formula, symmetry, system, theory, remark, result
SiC, P63mc, "interstitial C at the Si core of the basal 90° Shockley partial, 4H polytype, Burgers vector 1/3⟨1-100⟩, line along ⟨11-20⟩, glide plane (0001), core structure: glide set, with the single-period reconstruction, one defect per 12.3 Å of line", r²SCAN, not checked against measurements, core-site defect level (+1/0) above bulk Ev 1.08 eV; core-site defect level (0/-1) above bulk Ev 1.54 eV; bulk defect level (+2/+1) above Ev 0.63 eV; bulk defect level (+1/0) above Ev 1.13 eV; bulk defect level (0/-1) above Ev 2.22 eV; bulk defect level (-1/-2) above Ev 2.32 eV
GaP, F-43m, "interstitial zinc at the 30° Shockley partial with an phosphorus core, Burgers vector 1/6⟨112⟩, line along ⟨110⟩, glide plane (111), core structure: glide set, with its core atoms paired along the line, one defect per 15.4 Å of line", r²SCAN, not checked against measurements, bulk defect level (+2/0) above Ev 0.95 eV
GaAs, F-43m, "Ti on Ga's site at the As core of the 90° Shockley partial, Burgers vector 1/6⟨112⟩, line along ⟨110⟩, glide plane (111), core structure: glide set, with the double-period reconstruction, one defect per 16.0 Å of line", HSE06 on r2SCAN geometries, "not checked against measurements; includes the potential of a charged line, which depends on the cell", core-site defect level (0/-1) above bulk Ev 0.38 eV; core-site defect level (-1/-2) above bulk Ev 0.73 eV